DFT results

formula  space group  system  theory  remark  formation energy [eV/atom]
monoclinic PbS2Sn  P21/c  freestanding sheet, 1 monolayer  rVV10  -  -0.5
hexagonal CHf2Pb  P63/mmc  -  DFT (r2SCAN)  -  -0.8
monoclinic PbTe4Y2  C2/m  -  MACE-MPA-0 (machine-learned potential)  -  -1.1
Mg3HgTeSe3  R3m  -  DFT (PBEsol)  -  -0.9
orthorhombic Al5Fe6Mn  Cmmm  -  SCAN+rVV10  doubtful: it includes the strain energy of another functional's geometry  -0.2
orthorhombic FeNb8  Fmmm  -  hybrid DFT (HSE06)  doubtful: it includes the strain energy of another functional's geometry  0.1
rhombohedral Hf3LaO14Y3Zr  R-3m  -  DFT (PBEsol)  -  -3.7
LaSbO4  I41/a  -  MACE-MPA-0 (machine-learned potential)  -  -2.5
monoclinic Se6SnSr5  C2/m  -  DFT (r2SCAN)  -  -2.0
hexagonal CuMgP  P63mc  -  AM05  doubtful: it includes the strain energy of another functional's geometry  -0.4
tetragonal Ag2Au4Ca  I4/mmm  -  DFT (PBEsol)  -  -0.3
trigonal BiSb5Se9  P31m  -  rev-vdW-DF2  -  -0.3
orthorhombic Ir5PtSc6  Cmmm  -  mBEEF  doubtful: it includes the strain energy of another functional's geometry  -1.1
orthorhombic Ca2Se2SiTe2  Cmmm  -  hybrid DFT (HSE06)  doubtful: it includes the strain energy of another functional's geometry  -1.0
hexagonal PbYbZn  P63mc  -  r²SCAN+rVV10  doubtful: it includes the strain energy of another functional's geometry  -0.5
orthorhombic Cu4LaSi4Y  Cmmm  -  vdW-DF3-opt2  -  -0.6